Q: What does r2SCAN+rVV10 give for a surface N atom (bonded to 2 Si, and to Ga of the adsorbate; level with the adsorbate-free surface's top heavy atom; one of 2 alike) beside reacted GaMe3 (split into CH3Ga (on N) and 2 × CH3 (on Si)) on β-Si₃N₄ (10-10) surface without adsorbates (surface concentration Γ = 0.76 nm⁻²) (remark: other products may be lower)?
A: The bond length N-Si is 1.69 Å and the bond length N-Ga (to the adsorbate) is 1.89 Å.